{"compound": "cubic Al1 Hf1 Ir1 Os1", "space_group": "F-43m, #216", "method": "PBEsol on HSE06 bands + spin-orbit coupling", "300 K electron mobility averaged over x, y and z [cm2/V·s]": 164.2, "direction-averaged hole drift mobility at room temperature [cm2/V·s]": 1519}
{"compound": "HfTi2SiC4", "space_group": "P3m1", "method": "PBEsol on HSE06 bands + spin-orbit coupling", "300 K electron mobility averaged over x, y and z [cm2/V·s]": 152.0, "electron mobility in the ab plane at room temperature [cm2/V·s]": 152.5, "electron mobility along the c axis at room temperature [cm2/V·s]": 150.8, "direction-averaged hole drift mobility at room temperature [cm2/V·s]": 39.65, "basal-plane hole mobility at room temperature [cm2/V·s]": 29.06, "μ_h,c (300 K) [cm2/V·s]": 60.82}
{"compound": "tetragonal Al1 B1 Ga2 N4", "space_group": "P-42m, #111", "system": "sheared by +2.25% between the [100] and [001] axes", "method": "PBEsol on HSE06 bands + spin-orbit coupling", "300 K electron mobility averaged over x, y and z [cm2/V·s]": 775.0, "direction-averaged hole drift mobility at room temperature [cm2/V·s]": 79.40}
{"compound": "orthorhombic Be1 Se1 Te1 Zn1", "space_group": "Pmm2, #25", "method": "PBEsol on HSE06 bands + spin-orbit coupling", "300 K electron mobility averaged over x, y and z [cm2/V·s]": 352.3, "longitudinal electron mobility (parallel to stress, 300 K) [cm2/V·s]": 336.6, "average electron mobility perpendicular to the stress at room temperature [cm2/V·s]": 360.1, "direction-averaged hole drift mobility at room temperature [cm2/V·s]": 198.5, "hole mobility parallel to the applied stress at room temperature [cm2/V·s]": 150.2, "mean hole mobility transverse to the applied stress at room temperature [cm2/V·s]": 222.6}